DFT results

Within phonons alone in r2SCAN, at 300 K, Sc2Tc3Si (P6_3/mmc) is found to have an electron λ_mfp(300 K) of 5.2 nm.